DFT results

- Zr4RuAlC2 (space group No. 187), (11-20) surface plane, 6.5 Å thick layer: HSE06 work function 3.02 eV
- ZrTi3N2 (space group No. 38), (010) surface plane, 13.9 Å thick layer: LDA work function 3.65 eV